DFT results

At the r2SCAN meta-GGA level, Te_Hg^{0} in Zn2HgTe3 (Cm, #8) (30-atom cell, from the pure elements) shows an E_f of 1.91 eV.

At the vdW-DF3-opt1 level, Ca_La^{0} (site 1 of 2) in La3CaTe4 (Cmmm, #65) (32-atom cell, from the pure elements) (remark: doubtful: it includes the strain energy of another functional's geometry) shows an E_f of -0.16 eV.

According to DFT (PBEsol), a neutral O vacancy (site 1 of 2) in SrYCr2O8 (I-4m2) (36-atom cell, from the pure elements) has an E_f of 4.41 eV.

According to AM05, V_Cs^{0} in LaCsTe2 (R-3m, #166) (28-atom cell, from the pure elements) (remark: doubtful: it includes the strain energy of another functional's geometry) has an E_f of 2.78 eV.